Simulation summary

We ran r²SCAN+rVV10 on W_4 cluster on the clean m-WO3(001) surface (lowest-energy non-flat-lying structure) (remark: an atom lies within the surface) and found that its d_min(W-W) in the cluster is 2.39 angstrom, its min. distance to a surface oxygen atom is 1.84 angstrom, its net Bader charge of the cluster is 3.41 e, its Hirshfeld-partitioned net spin moment on the supported cluster is 0.1 Bohr magnetons and its adhesion energy relative to the free cluster frozen in its supported geometry (positive = bound) is 11.91 eV.